Relaxed structures from a DFT study of O on C's site at the C core of the 90° Shockley partial in SiC (F-43m)

They can include metastable forms and reference structures, such as a clean host or a free molecule. Learned potentials proposed many of the starting structures, and made any amorphous part.

The defect in the dipole's cell (C287OSi288, charge +2), relaxed in r2SCAN:
576
Lattice="15.0888 -15.1411 0.0158 16.9147 15.1411 -0.0209 0 0 12.3218" pbc="T T T"
C 8.446 -7.893 0.027
C 15.645 -5.364 0.005
C 20.927 -5.38 0.006
Si 22.699 -4.789 0.022
Si 6.599 -4.693 0.013
Si 17.433 -4.734 0.003
C 22.754 -2.898 0.024
C 27.846 -2.912 0.002
C 6.525 -2.805 0.006
C 12.195 -2.826 0.001
C 17.54 -2.844 0.002
Si 2.877 -2.196 0.008
Si 14.034 -2.197 0.003
C 2.617 -0.309 0.029
C 14.295 -0.314 0.004
Si 6.052 0.361 0.015
C 16.279 2.212 0
C 27.277 2.153 0.004
Si 18.077 2.844 -0.003
Si 12.823 2.899 0
C 18.151 4.735 0.003
C 23.55 4.68 0.039
C 12.865 4.766 0.006
Si 25.346 5.326 0.007
Si 14.626 5.378 0.003
Si 19.943 5.358 0.008
C 9.339 7.243 -0.003
C 14.634 7.257 0.005
C 19.964 7.255 0.004
Si 11.102 7.85 0.019
Si 16.398 7.887 0
Si 21.75 7.892 0.01
C 11.081 9.717 0.047
C 16.362 9.776 -0.006
C 21.729 9.79 -0.002
Si 12.826 10.351 0.002
Si 18.127 10.408 -0.009
Si 10.914 0.5 0.138
Si 23.543 2.76 0.066
Si 24.522 -2.328 0.167
C 25.065 -0.493 0.612
Si 8.814 0.505 1.166
C 26.594 -0.479 1.305
C 9.41 -2.736 1.449
C 13.06 -12.942 1.529
Si 14.838 -12.293 1.539
C 14.737 -10.41 1.546
C 20.03 -10.367 1.529
Si 11.137 -9.804 1.542
Si 16.513 -9.769 1.545
C 11.129 -7.898 1.549
C 16.49 -7.886 1.545
C 21.776 -7.881 1.538
Si 12.931 -7.254 1.545
Si 18.264 -7.25 1.544
Si 23.546 -7.294 1.55
C 12.965 -5.357 1.548
C 18.292 -5.369 1.544
C 7.55 -5.301 1.549
Si 20.067 -4.755 1.546
Si 9.367 -4.661 1.509
Si 14.773 -4.73 1.546
C 20.15 -2.868 1.541
C 14.879 -2.838 1.548
Si 26.967 -2.345 1.546
Si 11.339 -2.151 1.527
Si 16.696 -2.204 1.54
C 22.176 -0.38 1.492
C 16.938 -0.318 1.527
Si 18.76 0.311 1.5
Si 30.194 0.299 1.489
C 3.26 2.228 1.53
C 13.647 2.22 1.542
C 18.964 2.201 1.531
C 8.447 2.318 1.465
Si 26.252 2.721 1.48
Si 20.79 2.809 1.537
Si 4.985 2.904 1.514
Si 10.2 2.946 1.524
Si 15.423 2.85 1.542
C 15.494 4.738 1.543
C 20.844 4.711 1.547
C 10.218 4.796 1.538
Si 6.698 5.402 1.507
Si 11.987 5.38 1.545
Si 17.27 5.369 1.542
C 17.288 7.261 1.541
Si 13.746 7.871 1.546
Si 19.067 7.893 1.541
C 13.713 9.753 1.546
C 19.039 9.788 1.535
Si 15.464 10.39 1.533
Si 20.819 10.433 1.535
C 15.373 12.282 1.517
Si 17.116 12.925 1.518
C 16.893 14.82 1.512
Si 7.54 -7.228 1.562
C 23.542 -5.443 1.559
Si 25.29 -4.841 1.624
C 3.824 -2.813 1.554
Si 21.922 -2.275 1.554
Si 5.611 -2.144 1.567
C 5.336 -0.258 1.612
C 11.757 -0.301 1.589
Si 3.485 0.343 1.56
Si 13.5 0.328 1.559
C 26.258 4.628 1.568
Si 22.642 5.337 1.569
C 11.987 7.245 1.556
C 22.665 7.253 1.553
C 25.264 -2.989 1.714
C 24.42 2.101 1.686
Si 23.916 0.219 1.878
C 9.092 -0.278 2.893
Si 27.436 0.168 2.91
O 27.369 2.064 2.872
Si 8.603 -2.104 3.021
C 29.284 -0.331 2.992
Si 21.337 0.267 3.021
Si 29.132 2.824 3.03
Si 7.579 2.947 3.014
C 7.579 4.802 3.042
Si 14.475 12.902 3.047
C 15.714 -12.928 3.083
Si 17.472 -12.286 3.09
C 12.023 -10.459 3.087
C 17.394 -10.403 3.085
Si 13.845 -9.787 3.086
Si 19.153 -9.76 3.08
C 8.441 -7.893 3.099
C 13.815 -7.899 3.086
C 19.131 -7.888 3.082
Si 15.609 -7.259 3.085
Si 20.896 -7.274 3.08
Si 10.236 -7.231 3.084
C 15.643 -5.371 3.084
C 20.904 -5.415 3.085
C 10.256 -5.309 3.072
Si 22.669 -4.846 3.092
Si 12.082 -4.704 3.087
Si 17.431 -4.737 3.083
Si 6.65 -4.635 3.094
C 22.677 -3.016 3.091
C 27.851 -2.896 3.096
C 12.165 -2.808 3.096
C 17.535 -2.848 3.081
C 6.646 -2.671 3.091
Si 2.87 -2.199 3.087
Si 14.025 -2.191 3.091
Si 19.324 -2.225 3.078
C 2.624 -0.307 3.084
C 14.297 -0.308 3.112
C 19.548 -0.334 3.058
Si 0.831 0.32 3.065
Si 10.865 0.346 3.091
Si 16.104 0.324 3.087
C 11.014 2.237 3.06
C 16.286 2.212 3.079
C 21.667 2.16 3.1
C 5.821 2.351 3.067
Si 18.083 2.842 3.075
Si 12.789 2.854 3.076
C 12.845 4.736 3.084
C 18.157 4.736 3.08
C 23.54 4.685 3.135
Si 25.329 5.334 3.087
Si 9.342 5.399 3.074
Si 14.616 5.363 3.083
Si 19.949 5.362 3.085
C 14.627 7.246 3.085
C 9.338 7.255 3.082
C 19.974 7.266 3.082
Si 11.106 7.846 3.102
Si 16.394 7.881 3.081
Si 21.765 7.91 3.087
C 11.091 9.704 3.128
C 16.359 9.772 3.075
C 21.761 9.83 3.076
Si 12.827 10.352 3.092
Si 18.124 10.405 3.073
C 18.026 12.296 3.061
Si 6.016 0.501 3.214
Si 23.516 2.776 3.184
Si 24.354 -2.349 3.266
C 23.84 -0.503 3.738
Si 8.108 0.51 4.25
C 22.304 -0.498 4.409
C 26.739 -0.326 4.516
C 8.438 2.32 4.549
C 13.011 -12.949 4.607
Si 14.819 -12.3 4.62
C 14.729 -10.415 4.628
C 20.029 -10.364 4.629
Si 11.159 -9.777 4.642
Si 16.509 -9.774 4.626
C 11.138 -7.883 4.623
C 16.486 -7.89 4.626
C 21.778 -7.879 4.621
Si 18.26 -7.255 4.622
Si 23.547 -7.283 4.638
Si 7.536 -7.225 4.638
Si 12.937 -7.248 4.627
C 12.971 -5.357 4.622
C 18.286 -5.376 4.624
C 23.546 -5.424 4.644
C 7.549 -5.303 4.633
Si 20.06 -4.768 4.623
Si 9.365 -4.662 4.623
Si 14.776 -4.73 4.624
C 20.135 -2.892 4.622
C 3.807 -2.831 4.622
C 14.886 -2.843 4.624
C 9.403 -2.738 4.619
Si 21.903 -2.33 4.613
Si 26.964 -2.272 4.623
Si 16.698 -2.205 4.622
Si 5.576 -2.145 4.628
C 16.941 -0.319 4.622
Si 3.422 0.334 4.644
Si 13.436 0.34 4.648
Si 18.74 0.314 4.604
Si 30.162 0.296 4.567
C 3.252 2.228 4.619
C 13.636 2.222 4.621
C 18.95 2.206 4.618
Si 15.421 2.847 4.618
Si 20.767 2.824 4.624
Si 4.981 2.91 4.619
Si 10.194 2.901 4.598
C 15.492 4.736 4.622
C 20.836 4.722 4.631
C 26.27 4.73 4.634
C 10.214 4.768 4.609
Si 6.7 5.401 4.593
Si 11.982 5.37 4.626
Si 17.27 5.366 4.621
C 11.986 7.238 4.638
C 17.288 7.257 4.62
C 22.661 7.261 4.634
Si 13.746 7.866 4.627
Si 19.066 7.888 4.621
C 13.716 9.745 4.626
C 19.036 9.781 4.613
Si 15.463 10.393 4.614
Si 20.813 10.423 4.614
C 15.37 12.29 4.597
Si 17.115 12.928 4.598
C 16.887 14.824 4.576
Si 25.301 -4.825 4.683
C 25.283 -2.961 4.737
Si 11.296 -2.154 4.651
C 5.163 -0.284 4.68
C 11.576 -0.27 4.694
Si 22.631 5.352 4.655
C 24.538 2.147 4.755
Si 26.166 2.935 4.93
Si 24.985 0.254 4.958
C 7.826 -0.286 5.96
Si 8.32 -2.137 6.093
C 19.634 -0.337 6.105
C 29.359 -0.332 6.117
Si 21.504 0.255 6.054
Si 27.572 0.259 6.075
C 21.679 2.159 6.145
C 5.873 2.255 6.143
Si 7.588 2.934 6.101
C 7.578 4.79 6.127
Si 9.344 5.387 6.147
C 18.03 12.3 6.143
Si 14.474 12.905 6.14
C 15.7 -12.929 6.163
Si 17.46 -12.285 6.168
C 12.052 -10.412 6.174
C 17.392 -10.399 6.167
Si 13.844 -9.771 6.173
Si 19.15 -9.743 6.162
C 8.439 -7.871 6.183
C 13.823 -7.884 6.168
C 19.136 -7.87 6.163
Si 15.611 -7.252 6.167
Si 20.907 -7.255 6.162
Si 10.243 -7.234 6.168
C 15.645 -5.364 6.166
C 20.927 -5.38 6.167
C 10.272 -5.33 6.151
Si 22.699 -4.788 6.184
Si 6.599 -4.692 6.173
Si 12.092 -4.713 6.163
Si 17.433 -4.734 6.165
C 22.754 -2.898 6.185
C 27.845 -2.905 6.16
C 6.525 -2.804 6.166
C 12.196 -2.825 6.161
C 17.539 -2.845 6.162
Si 2.876 -2.196 6.17
Si 14.035 -2.197 6.164
Si 19.335 -2.222 6.154
C 2.614 -0.308 6.189
C 14.295 -0.314 6.165
Si 0.814 0.318 6.161
Si 16.092 0.323 6.153
Si 6.052 0.361 6.176
C 16.279 2.212 6.16
C 27.27 2.165 6.167
C 11.071 2.346 6.153
Si 18.076 2.844 6.157
Si 29.053 2.847 6.156
Si 12.823 2.899 6.161
C 18.151 4.735 6.163
C 23.537 4.689 6.2
C 12.866 4.766 6.167
Si 14.627 5.378 6.164
Si 19.941 5.359 6.17
Si 25.318 5.37 6.209
C 9.339 7.244 6.158
C 14.635 7.257 6.166
C 19.964 7.255 6.165
Si 11.103 7.852 6.18
Si 16.398 7.887 6.161
Si 21.749 7.893 6.172
C 11.081 9.72 6.207
C 16.362 9.777 6.155
C 21.73 9.791 6.158
Si 12.826 10.355 6.163
Si 18.127 10.409 6.153
Si 24.52 -2.324 6.33
Si 10.915 0.501 6.299
Si 23.497 2.77 6.265
C 25.061 -0.489 6.762
Si 8.814 0.505 7.327
C 26.593 -0.487 7.465
C 9.411 -2.734 7.609
C 8.448 2.318 7.626
C 13.048 -12.934 7.698
Si 14.818 -12.292 7.707
C 14.737 -10.406 7.708
C 20.03 -10.367 7.69
Si 11.132 -9.793 7.721
Si 16.51 -9.769 7.708
C 11.129 -7.885 7.71
C 16.491 -7.885 7.706
C 21.775 -7.882 7.698
Si 18.264 -7.25 7.705
Si 23.546 -7.294 7.711
Si 7.536 -7.218 7.731
Si 12.933 -7.249 7.71
C 12.967 -5.353 7.709
C 18.292 -5.369 7.704
C 23.542 -5.443 7.72
C 7.549 -5.295 7.711
Si 20.067 -4.755 7.707
Si 9.368 -4.658 7.67
Si 14.774 -4.728 7.708
C 20.15 -2.869 7.701
C 3.824 -2.813 7.715
C 14.88 -2.837 7.709
Si 21.922 -2.275 7.716
Si 26.965 -2.33 7.712
Si 11.34 -2.15 7.688
Si 16.696 -2.204 7.701
Si 5.611 -2.144 7.728
C 22.172 -0.38 7.653
C 16.937 -0.317 7.688
Si 3.483 0.343 7.721
Si 13.501 0.329 7.72
Si 18.757 0.311 7.662
Si 30.179 0.311 7.667
C 3.257 2.228 7.689
C 13.648 2.22 7.702
C 18.958 2.2 7.693
Si 20.78 2.809 7.706
Si 4.983 2.904 7.675
Si 10.2 2.946 7.685
Si 15.424 2.85 7.703
C 15.494 4.738 7.704
C 20.84 4.712 7.71
C 26.236 4.675 7.712
C 10.219 4.796 7.699
Si 22.637 5.34 7.743
Si 6.697 5.402 7.668
Si 11.988 5.381 7.705
Si 17.271 5.369 7.704
C 11.987 7.246 7.717
C 17.289 7.261 7.702
C 22.664 7.257 7.716
Si 13.745 7.873 7.707
Si 19.067 7.893 7.703
C 13.712 9.754 7.706
C 19.04 9.788 7.696
Si 15.462 10.394 7.695
Si 20.819 10.433 7.697
C 15.37 12.284 7.68
Si 17.112 12.929 7.681
C 16.885 14.822 7.674
Si 25.29 -4.838 7.785
C 5.336 -0.258 7.772
C 11.757 -0.3 7.75
C 24.375 2.112 7.828
Si 26.24 2.743 7.761
C 25.263 -2.988 7.873
Si 23.914 0.227 8.034
C 9.092 -0.278 9.054
Si 27.408 0.259 9.117
C 15.713 -12.927 9.243
Si 17.468 -12.285 9.249
C 12.05 -10.421 9.249
C 17.395 -10.403 9.246
Si 13.839 -9.777 9.247
Si 19.152 -9.76 9.241
C 13.824 -7.887 9.247
C 19.131 -7.888 9.243
Si 15.611 -7.253 9.246
Si 20.896 -7.275 9.241
Si 10.236 -7.224 9.248
C 15.646 -5.366 9.245
C 20.903 -5.416 9.246
C 10.257 -5.303 9.233
Si 12.083 -4.701 9.248
Si 17.433 -4.735 9.244
C 17.536 -2.847 9.242
Si 2.869 -2.198 9.247
Si 19.324 -2.224 9.239
Si 8.603 -2.104 9.182
C 2.623 -0.307 9.244
C 19.547 -0.334 9.219
C 29.278 -0.334 9.163
Si 0.828 0.322 9.225
Si 16.104 0.324 9.248
Si 21.335 0.267 9.183
C 11.015 2.237 9.221
C 16.286 2.213 9.241
C 27.247 2.162 9.229
C 5.821 2.351 9.227
Si 18.083 2.842 9.239
Si 29.039 2.826 9.216
Si 7.578 2.947 9.174
Si 12.789 2.855 9.237
C 12.845 4.736 9.244
C 18.157 4.736 9.242
C 7.579 4.802 9.203
Si 9.342 5.399 9.234
Si 14.615 5.363 9.243
Si 19.948 5.362 9.25
C 14.627 7.247 9.245
C 9.337 7.254 9.243
C 19.975 7.266 9.244
Si 16.393 7.882 9.241
C 16.359 9.772 9.235
C 21.761 9.83 9.238
Si 18.123 10.406 9.233
C 18.025 12.296 9.222
Si 14.467 12.914 9.211
C 8.44 -7.881 9.263
Si 22.668 -4.848 9.253
Si 6.651 -4.634 9.258
C 22.676 -3.019 9.251
C 27.849 -2.9 9.257
C 12.166 -2.806 9.257
C 6.646 -2.67 9.253
Si 14.025 -2.19 9.252
C 14.297 -0.307 9.273
Si 10.865 0.347 9.252
C 21.656 2.158 9.264
C 23.541 4.684 9.299
Si 25.341 5.341 9.264
Si 11.105 7.846 9.262
Si 21.765 7.911 9.252
C 11.09 9.703 9.289
Si 12.825 10.356 9.252
Si 24.354 -2.351 9.428
Si 6.016 0.501 9.374
Si 23.516 2.762 9.358
C 23.844 -0.513 9.894
Si 8.108 0.51 10.411
C 22.306 -0.501 10.567
C 26.733 -0.38 10.701
Si 30.163 0.307 10.719
C 8.437 2.32 10.709
C 16.891 14.824 10.738
C 13.04 -12.939 10.775
Si 14.816 -12.298 10.781
C 14.735 -10.41 10.787
C 20.029 -10.364 10.79
Si 11.151 -9.773 10.788
Si 16.509 -9.772 10.786
C 11.14 -7.873 10.785
C 16.489 -7.888 10.786
C 21.777 -7.88 10.782
Si 18.261 -7.254 10.783
Si 23.546 -7.285 10.798
Si 7.54 -7.23 10.805
Si 12.938 -7.244 10.785
C 12.972 -5.353 10.783
C 18.287 -5.376 10.785
C 23.544 -5.428 10.806
C 7.55 -5.304 10.798
Si 20.06 -4.768 10.784
Si 25.299 -4.83 10.843
Si 9.365 -4.662 10.786
Si 14.777 -4.728 10.785
C 20.136 -2.892 10.783
C 3.807 -2.831 10.783
C 14.887 -2.841 10.785
C 9.403 -2.737 10.781
Si 21.904 -2.33 10.772
Si 26.959 -2.279 10.785
Si 11.297 -2.153 10.813
Si 16.699 -2.204 10.783
Si 5.576 -2.145 10.789
C 5.164 -0.284 10.841
C 16.941 -0.318 10.784
Si 3.422 0.334 10.803
Si 13.436 0.34 10.809
Si 18.741 0.315 10.766
C 3.253 2.228 10.779
C 13.636 2.222 10.783
C 18.951 2.206 10.783
Si 15.421 2.847 10.78
Si 20.772 2.822 10.789
Si 26.333 2.814 10.793
Si 4.981 2.909 10.779
Si 10.194 2.901 10.759
C 15.491 4.736 10.783
C 20.838 4.721 10.794
C 26.28 4.711 10.79
C 10.214 4.768 10.77
Si 22.638 5.346 10.817
Si 6.699 5.4 10.754
Si 11.982 5.37 10.787
Si 17.27 5.366 10.782
C 11.985 7.238 10.799
C 17.287 7.257 10.781
C 22.663 7.259 10.797
Si 13.745 7.866 10.787
Si 19.065 7.888 10.783
C 13.715 9.745 10.786
C 19.035 9.781 10.774
Si 15.462 10.393 10.773
Si 20.813 10.423 10.775
C 15.37 12.287 10.757
Si 17.113 12.929 10.758
C 25.278 -2.973 10.899
C 11.576 -0.27 10.856
C 24.56 2.142 10.909
Si 24.988 0.256 11.113
C 7.826 -0.286 12.121
Si 21.512 0.257 12.211
Si 27.581 0.254 12.218
C 15.711 -12.929 12.323
Si 17.466 -12.284 12.329
C 12.056 -10.416 12.329
C 17.394 -10.398 12.327
Si 13.844 -9.773 12.326
Si 19.151 -9.742 12.323
C 13.824 -7.884 12.328
C 19.136 -7.869 12.324
Si 15.612 -7.252 12.326
Si 20.907 -7.255 12.322
Si 10.242 -7.24 12.326
C 10.272 -5.333 12.314
Si 12.092 -4.715 12.323
Si 19.336 -2.222 12.315
Si 8.32 -2.138 12.254
C 19.638 -0.337 12.266
C 29.366 -0.339 12.275
Si 0.82 0.319 12.317
Si 16.092 0.323 12.314
C 21.7 2.157 12.309
C 5.873 2.255 12.304
C 11.071 2.346 12.314
Si 29.057 2.838 12.296
Si 7.588 2.934 12.262
C 7.578 4.79 12.288
Si 9.344 5.386 12.309
C 18.031 12.299 12.303
Si 14.476 12.901 12.296
